Simulation summary

r2SCAN+rVV10 run on polar orthorhombic (Pca21) HfO2 with Gd on 12.5% of the cation sites, Ti on 6.25% of the cation sites and compensating vacancies on 3.12% of the O sites, stress-free, one quasi-random Hf26Gd4Ti2O62 cell, uniform polarization reversal with oxygen crossing the cation planes, through Pbcm (remark: this method missed its lab check; the polar phase is strongly distorted; real films switch at far lower fields) finished: forward-switching intrinsic Ec, from the steepest gradient of the energy–polarization path = 16.6 MV/cm, intrinsic switching field from the maximum slope of the energy path, backward = 26.8 MV/cm
DFT-PBEsol run on polar orthorhombic (Pca21) HfO2 with Sc on 3.12% of the cation sites and F on 1.56% of the anion sites, stress-free, one quasi-random Hf31ScO63F cell, uniform polarization reversal with oxygen crossing the cation planes, through Pbcm (remark: the same calculation in r2SCAN+rVV10 missed its lab check; real films switch at far lower fields) finished: forward-switching intrinsic Ec, from the steepest gradient of the energy–polarization path = 17.5 MV/cm, intrinsic switching field from the maximum slope of the energy path, backward = 17.6 MV/cm